the reaction SiH3CH3* → CH3* + SiH3* on Si-terminated MnP-type RhSi(011) (axes b < a < c) precovered with 4.4 CH2CHCH2 per nm² (lateral cell area: 1.58 nm²) was studied in RPBE//rev-vdW-DF2 (remark: the layer rearranges into a higher form than its reference, and a lower one may exist; the barrier may be too high, as the path starts above the reactants' lowest state), where its Ea,rev (from separately adsorbed products) equals 5.23 eV.

Within HSE06 on r²SCAN geometries, an O atom (bonded to 3 Ga; 3.16 Å from the defect) at interstitial H (charge -1; as H on metal; nearest metals Ga at 1.6 Å, Ga at 1.8 Å, Ga at 2.8 Å, Ga at 2.8 Å and Ga at 3.0 Å) in amorphous Ga₂O₃ (remark: such values missed their lab check; a learned potential made the glass; usually not the lowest form at this charge; includes a lasting rearrangement of the glass) is found to have a ¹⁷O quadrupolar coupling constant C_Q of 6.12 MHz.

Within ωB97M-V/C-PCM//B3LYP-D4, Ti–O bond cleavage in Ti(OH)₃-OTi(OH)₃ (a cluster model of TiO₂) by H₃PO₄ in aqueous solution (4 additional explicit waters, etchant concentration 1 mol/L, via initial coordination of the entering group to the metal) (remark: this method missed its lab check; includes the metal's uptake of water; the metal may hold too few waters; forms with a further bridge, which can be much lower, were left out) is found to have a relative Gibbs energy of the pre-reactive complex (25 °C, separated reactants as zero) of -39.1 kJ/mol, a free energy of the Ti–O bond-forming transition state TS1 relative to the isolated reactants at 25 °C of -29.1 kJ/mol, a G_rel of the intermediate after coordination of a new non-water ligand to the metal and before bond cleavage (25 °C, reference: separated reactants) of -42.0 kJ/mol, a G(TS2) − G(separated reactants) for the Ti–O bond-breaking step at 25 °C of 5.9 kJ/mol and a ΔGPC relative to isolated reactants (T = 25 °C) of -10.6 kJ/mol.

Within LAK on r²SCAN geometries, an O atom (bonded to 2 In and 2 Zn; to 1 In and 2 Zn without the defect; 2.86 Å from the defect) at interstitial H (charge -1; as H on metal; nearest metals In at 1.8 Å, In at 1.9 Å, Zn at 2.9 Å, Zn at 3.0 Å and Zn at 3.2 Å) in non-crystalline In-Zn oxide of metal composition In:Zn = 1:1 (remark: such values missed their lab check; a learned potential made the glass; usually not the lowest form at this charge) is found to have a ¹⁷O quadrupolar coupling constant C_Q of -1.20 MHz.

a wurtzite Al₀.₆₇Sc₀.₃₃N(0001) thin-film capacitor with its top and bottom Mo(110) electrodes shorted together (8 cation planes thick, ordered alloy with zigzag chains of the rarer cation, bcc Mo strained to fit the film, single domain, with Ga in place of all the outermost cations at its top interface, at the top electrode) was studied in RPBE on r²SCAN+rVV10 geometries (remark: the same calculation in r2SCAN+rVV10 missed its lab check; an interface reacted; includes any change in the interface's bonding), where its electron barrier change ΔΦn upon polarization switching (away from the electrode minus toward it) equals -1.27 eV.

Within PBEsol on HSE06 geometries, the point defect B_N in h-BN [P6₃/mmc, hexagonal] (at the measured lattice, charge +1, spin 1/2, about C1 symmetry, nucleus: B with 3 N at 1.44 to 1.46 Å, 3.83 Å from the atom with the most spin) (remark: the state is in doubt) is found to have an isotropic hyperfine parameter a for ¹¹B of 10.4 MHz, an axial part b of the boron-11 hyperfine tensor (where A∥ = a + 2b) of 1.94 MHz, a ¹¹B nuclear quadrupole coupling eQV_zz/h of 3.38 MHz and a Voronoi spin population of the atom of 0.015 electrons.

Within ωB97M-V//ωB97X-D3(BJ), the gas-phase ion-pair formation e⁻ + Y(NEtMe)2(OH) → Y(NEtMe)2⁺ (rearranged) + OH⁻ + e⁻ (remark: not checked against measurements) is found to have an Eth (thermochemical, 0 K) of 8.55 eV.

The point defect Os_Ni in trigonal Ni₂Al₃ [P3̄m1, trigonal] (rich limits from the elemental reference phases or the onset of spontaneous vacancy formation, neglecting secondary compound phases) was studied in RPBE on r²SCAN geometries (remark: not checked against measurements), where its solution energy of Os under Ni-rich conditions, relative to bulk Os equals 0.93 eV and its solution energy of Os under Al-rich conditions, relative to bulk Os equals -0.56 eV.

Within BEEF-vdW on rescaled rev-vdW-DF2 geometries, a layer of atomic F on the Si-terminated hexagonal MoSi2(10-11) surface (F coverage of 5.6 atoms/nm²) (remark: the same calculation in rev-vdW-DF2 missed its lab check on pure metals) is found to have an average adsorption energy per F atom relative to HF(g) − ½ H₂(g), negative if exothermic of -1.24 eV.

Within ωB97M-V/SMD//B3LYP-D4, the second transition state in the aqueous oxidation of the Si-H bond of SiH(SiH3)2-H (a cluster model of silicon) by HO2⁻ (no further explicit waters, etchant at 1 mol/L, multistep oxidation; at this point: H-O forms, Si-H breaks and O-O breaks) (remark: probably too high, as this functional overestimates saddles with a long O-O bond) is found to have a Wiberg bond index (WBI) for the Si-H bond to the departing group of 0.47, an IAO partial charge of the central Si of 0.55 e and an IAO-derived partial atomic charge on the H being displaced of -0.17 e.

Within ωB97X-D3(BJ), the transition state for conversion of Pt(CH₂CHCH₂)₂ and HI into Pt(CH₂CHCH₂)I and CH₃CHCH₂ by homogeneous vapor-phase protonolysis (step 2 of the 2-step path with 2S+1 = 1) is found to have an interatomic distance R(Pt-C) for the bond cleaved during the reaction of 2.13 Å, a Mayer bond order of the reaction's scissile Pt–C bond of 0.85, an interatomic distance R(H-I) for the bond cleaved during the reaction of 3.18 Å, a Mayer bond order of the reaction's scissile H–I bond of 0.00, a Pt-I internuclear distance for the bond formed in going from reactants to products of 2.61 Å and a Mayer bond order of the new Pt–I bond made by the reaction of 0.75.

O_As–B_Ga in zinc-blende GaAs (charge -1, Cs symmetry, local vibrational mode: the highest of 4, mainly a stretch of O-B) was studied in r2SCAN meta-GGA, where its proportion of the vibrational mode's kinetic energy localised on the boron of the defect equals 0.60, its proportion of the vibrational mode's kinetic energy localised on the oxygen of the defect equals 0.40 and its angular deviation from ⟨111⟩ of the motion of the boron atom in the defect equals 5 degrees.

An O atom (neighbours Ga at 1.85 Å (which has 4 O), Zn at 2.01 Å (2 O), In at 2.11 Å (5 O); 3.26 Å from the defect) at an O vacancy with one H 2.2 Å away (charge -1; as H on metal; the missing O was bonded to 1 Ga and 2 Zn; the metals nearest to the vacant site are Zn at 1.6 Å, Ga at 1.7 Å, Zn at 1.7 Å, Zn at 2.7 Å and Zn at 3.3 Å) in amorphous InGaZnO₄ was studied in HSE06 ΔSCF on r²SCAN geometries (remark: not checked against measurements; a learned potential made the glass; it may ionize in a larger cell; metals trap two of the electrons, and in HSE06 such forms are almost never as stable as charge +1; without the cell's charged background, about 0.2 eV higher per unit of positive charge), where its EB(O 1s) − ⟨EB(O 1s, defect-free film)⟩ equals -0.09 eV.

trisilylamine adsorbed on fluorinated rutile TiO2(110), with 5.2 terminal F and 5.2 bridging F per nm² (molecularly adsorbed at 0.87 per nm²) was studied in HSE06-D3//r²SCAN+rVV10 (remark: not checked against measurements; the gap nearly closes, so it's sensitive to the cell and method; depends on the slab's thickness; the surface is metastable, as it has a lower form; at best metastable, as a reacted form is lower in r2SCAN+rVV10), where its energy of adsorption, negative when adsorption is favorable equals -0.59 eV.

inward diffusion of P at the Si/Ti-terminated TiSi(210) surface (axes b < c < a, 1.0 P atoms/nm², from its most stable site up to 2.15 Å deep to that 2.15 to 4.3 Å deep) was studied in RPBE on rescaled rev-vdW-DF2 geometries (remark: not checked against measurements; metastable, as a structure with a displaced host atom lies over 1 eV lower; the saddle leads to a state with a displaced host atom; not the effective barrier, as the route passes a lower minimum that would trap the atom), where its energy of the saddle point relative to the starting site, without zero-point energy equals 1.17 eV.

Within r2SCAN meta-GGA, He bound to the Nb vacancy in tetragonal NbAl₃ [I4/mmm, tetragonal] (He coordinated by 12 Al) is found to have a ħω_min of the three He normal modes (frozen host) of 52 meV, a He LVM energy (middle of 3 modes, fixed host) of 52 meV and a ħω_max of the three He modes (fixed host) of 56 meV.

Within PBEsol ΔSCF on r²SCAN+rVV10 geometries, an I atom (bonded to Si) of intact adsorbed SiI4 on clean NiSi(010) surface (indexed in Pnma with b as the shortest axis) (coverage = 0.89/nm2) (remark: its lab check passed, but had no case like this; the thin slab distorts; the surface is metastable, as it has a lower form; partly dissociated, with a bond stretched by over 18%; at best metastable, as a reacted form is lower; a charge-transfer final state, so the main line may lie higher) is found to have an I 3d5/2 binding energy (referenced to the Fermi level, calibrated to one measured line) of 619.70 eV.

The point defect Na_Hf in CdI2-type HfS₂ was studied in HSE06 hybrid DFT, where its r_min(Na–S), charge state q = +1 equals 2.69 Å, its off-center distance of the Na dopant, charge state +1 equals 2.43 Å, its r_min(Na–S), charge state q = -3 equals 2.70 Å and its off-center distance of the Na dopant, charge state -3 equals 0.00 Å.

Within r2SCAN meta-GGA, the Ru-Ti pair (Ru on Cu's site and Ti on Cu's site) in Cu [Fm-3m] (108-site supercell, 4.40 Å apart, on lattice sites 4.37 Å apart, sharing 2 host neighbours) is found to have a V_rel(pair) − ΣV_rel(isolated defects) of -0.1 Å³, a largest shift in position of any host atom of 0.05 Å, a Ru Bader charge of -0.25 e, a minimum Ru-Cu distance of 2.55 Å, an off-center displacement of Ru of 0.01 Å and a Ti Bader charge of 1.39 e.

Within r²SCAN+rVV10, cation-codoped polar orthorhombic ZrO₂ containing La (6.25% of cation sites) and Nb (6.25% of cation sites) (film orientation (001), biaxial strain 0%, one Zr₂₈La₂Nb₂O₆₄ SQS, switching path: uniform, polar ↔ spacer layer swap) is found to have an average relative displacement of anions and cations on polarization reversal of 0.557 Å and a mean effective charge of an anion over its switching displacement of -1.98 e.

gaseous AlBr3(SMe2) (name: tribromo(dimethyl sulfide)aluminium) was studied in binary-encounter-Bethe (BEB) theory on G0W0 levels//ωB97X-D3(BJ) (remark: this method missed its lab check), where its total electron-impact ionization cross section at the peak equals 25.6 Å².

an O vacancy near the interface of the (001) face of monoclinic HfO₂ on amorphous SiO₂ (0.8 Å into the monoclinic HfO2 from interface 2, total charge +2, reaction: H in the O vacancy + H on a nearby anion → the vacancy + H2) was studied in HSE06 hybrid DFT (remark: one path at one site in one model; not checked against measurements), where its Ea (forward) equals 1.24 eV, its back-reaction barrier, Eb,rev equals 0.06 eV and its reaction energy ΔEr (EFS − EIS) equals 1.18 eV.

A Ga atom (bonded to 5 O; to 4 O without the defect; 3.79 Å from the defect) at an O vacancy (charge +2; the missing O was bonded to 3 Ga; nearest metals Ga at 1.9 Å, Ga at 1.9 Å, Ga at 2.0 Å, Ga at 3.5 Å and Ga at 3.6 Å) in amorphous In-Ga oxide (In:Ga = 1:5) was studied in r2SCAN meta-GGA (remark: such values missed their lab check; a learned potential made the glass; the sign means little, as η is near 1), where its ⁷¹Ga quadrupole coupling constant (C_Q) equals -6.3 MHz and its asymmetry ηQ of the quadrupole coupling tensor equals 0.90.

the reaction Ir(acac)3(g) + 11 HCOOH(g) → Ir(s) + 2 CO2(g) + 24 CO(g) + 43/2 H2(g) (acac: acetylacetonate) was studied in ωB97M-V with measured sublimation enthalpies (remark: this method missed its lab check), where its ΔH_298K for the reaction equals 20.02 eV.